Calculated properties

r2SCAN run on RuIr5 (C2/m), -1.2% uniaxial strain along [001] finished: average volume per atom = 14.0 Å3/atom
PET-OMAD-S (machine-learned potential) run on ZnGaAlO₄ (Imma, No. 74), (001) plane strained biaxially by -0.5% finished: average volume per atom = 9.9 Å3/atom